Task: estimate the RPBE ΔSCF on r²SCAN+rVV10 geometries result for a surface Co atom (bonded to H and 9 Co, and to O of the adsorbate; 0.1 Å above the adsorbate-free surface's top heavy atom) beside the adsorbed product of the step H2O → OH* + H* (H2O dissociates at a bond to H) on clean Co(0001) surface (adsorbed at a surface density of 1.19 × 10¹⁴ per cm²) (remark: the product may have lower forms; about the mean of a spin-split line).
Answer: Co 2p3/2 core-level shift with respect to the substrate line -0.16 eV